Crystal & Space group & Case & Functional & Computed band gap [eV] \\
\hline
VW$_{3}$Pd$_{2}$ & P4mm & - & HSE & 0.00 \\
ordered PtSe$_{1.5}$Te$_{0.5}$ & C2/m & two-dimensional (2D) nanosheet, 1-layer slab & DFT-LDA & 0.86 \\